a Zn$_{4}$ZrY$_{3}$(201) slab [P4/mmm] (top layer Zn, then Zn, Zn and Zn) was studied in DFT (r2SCAN), where its E$_{vac}$ − E$_{F}$ equals 4.02 eV.

Within hybrid DFT (HSE06), a native oxygen interstitial (O$_{i}$) in scheelite-type MoCaO$_{4}$ is found to have a (2+/+) charge transition level above the VBM of 0.66 eV, a (2+/+) charge transition level below the CBM of 4.41 eV, a (+/0) charge transition level above the VBM of 1.19 eV, a (+/0) charge transition level below the CBM of 3.87 eV, a (0/2-) charge transition level above the VBM of 3.26 eV and a (0/2-) charge transition level below the CBM of 1.80 eV.

an IrBa$_{3}$O$_{6}$(001) slab [C2/m] (top layer half a plane of Ba, then O, from the bulk band edges) was studied in DFT (r2SCAN), where its electron affinity (EA) equals 1.64 eV.

Lithium replacing lead (LiPb) in massicot (PbO) was studied in r²SCAN+rVV10 with HSE06 band edges (remark: further charges may be stable), where its number of unpaired electrons in the 0 charge state equals 1 and its number of unpaired electrons in the -1 charge state equals 0.00.

The vacancy–hydrogen complex (V$_{O}$–H$_{i}$) in ZnGaInO$_{4}$ [P2/m] (ordered alloy) was studied in hybrid DFT (HSE06) (remark: v_O–H_i(+3) may not be converged), where its binding energy E$_{b}$ (positive if bound) for (V$_{O}$–H$_{i}$)$^{•••}$ formed from V$_{O}^{••}$ + H$_{i}^{•}$ equals -0.32 eV.

One barium and one scandium atom with their lattice sites swapped in Sc$_{2}$Ba$_{3}$O$_{6}$ [I4/mmm] (charge: 0) was studied in DFT (r2SCAN), where its site-exchange energy for two neighboring atoms equals 2.99 eV.

Within r²SCAN+rVV10 with HSE06 band edges, nickel replacing germanium (NiGe) in orthorhombic GeS (in the growth limit that most favours this defect) (remark: further charges may be stable) is found to have a formation energy for E$_{F}$ in the middle of the band gap of 1.16 eV.

Within DFT (r2SCAN), a Ru$_{6}$ZrP$_{4}$(10-10) slab [P-6m2] (top layer half a plane of Ru, then 2 Ru) is found to have an E$_{vac}$ − E$_{F}$ of 4.58 eV.